Calculated properties

Task: estimate the rigid-ion Morse (force field) result for Mg₂Co₅O₇ in Imm2, #44.
Answer: bulk modulus 119 GPa

Task: estimate the r²SCAN result for Sc₄Co₃ in R3̄m, #166.
Answer: bulk modulus 100 GPa

Task: estimate the EAM (force field) result for Ta₇Cu₆ in R3̄m, #166.
Answer: bulk modulus 133 GPa

Task: estimate the PET-OMat-S (machine-learned potential) result for VCu2Ge in I4/mmm.
Answer: bulk modulus 113 GPa